| formula | space group | system | functional | remark | result |
|---|---|---|---|---|---|
| Nb-Mo-Al compound NbMo₂Al₈ | C2/m | - | PBEsol | - | volume per atom 15.2 Å³ per atom |
| Hf-Cu-Zn compound Hf₂CuZn₆ | P3̄m1 | (0001) slab, 11.1 Å thick | r²SCAN | - | theoretical energy band gap 0.00 eV |
| rubidium cobalt oxide (Rb₂CoO₃) | Cmce | (001) slab, 13.0 Å thick | HSE06 | not the ground state | maximum site-projected spin moment 3.092 μ_B |
| ordered Hf₀.₅Zr₀.₅AsS | C2 | Ge dopant on an As site, 1-in-10 replacement | r2SCAN+SOC | doubtful: it includes the strain energy of another functional's geometry | ΔE_sub 1.11 eV |
| Sr2P2O7 | C2/m | - | r²SCAN | - | heat of formation -3.00 eV/atom |
| Pt-Pd-Zn compound Pt₅PdZn₂ | Pbam | - | v2-sregTM | - | near-Fermi-level density of states (DOS, window half-width ≈ 0.4 eV) 0.793 states/eV per atom |
| lanthanum platinum aluminum silicide (La₂PtAl₆Si₄) | R3̄m | - | mBEEF | doubtful: it includes the strain energy of another functional's geometry | heat of formation -0.62 eV/atom |
| Nb-Ni compound NbNi₂ | I4/mmm | neutral vacant Ni site, 27 atoms/cell | AM05 | - | near-Fermi-level density of states (DOS, window half-width ≈ 0.4 eV) 0.684 states/eV per atom |
| titanium manganese cobalt germanide (TiMnCoGe) | F4̄3m | (110) slab, 6.1 Å thick | r²SCAN | doubtful | maximum site-projected spin moment 3.617 μ_B |
| Ba-In-Ir-Sn compound BaIn₂Ir₄Sn₄ | I4̄2m | - | r2SCAN+D3(BJ) | doubtful: the gap is so narrow that the bands may be inverted | electron effective mass 0.62 m_e |
| ordered Mg₀.₄Zn₀.₆S₀.₄Te₀.₆ | Cm | neutral vacant Zn site (site 2 of 3), 30-atom cell, chemical potentials of the pure elements | BEEF-vdW | doubtful: it includes the strain energy of another functional's geometry | energy of formation 2.42 eV |
| ordered W₀.₇₅Mo₀.₂₅S₁.₅Te₀.₅ | P6̄m2 | neutral Mo antisite on the W site (next to 6 Te), 36-atom cell, chemical potentials of the pure elements | rev-vdW-DF2 | - | energy of formation -0.64 eV |
| lanthanum iridium rhodium antimonide (LaIrRhSb₂) | P4/nmm | (100) slab, 9.1 Å thick | vdW-DF-cx | doubtful: it includes the strain energy of another functional's geometry | specific surface energy 1.17 J m-2 |
| La-Cu-Ga-Al compound La₂Cu₃Ga₄Al | P4̄m2 | neutral La antisite on the Ga site (site 1 of 3), 30 atoms/cell | PBEsol | - | near-Fermi-level density of states (DOS, window half-width ≈ 0.4 eV) 0.459 states/eV per atom |
| KHS | Cmcm | (100) slab, 4.6 Å thick | HSE06 | - | CBM depth below vacuum 1.29 eV |
| ordered Mg₀.₅Zn₀.₅Sc | P4mm | (110) slab, 4.4 Å thick | r2SCAN-L | - | near-Fermi-level density of states (DOS, window half-width ≈ 0.2 eV) 1.243 states/eV per atom |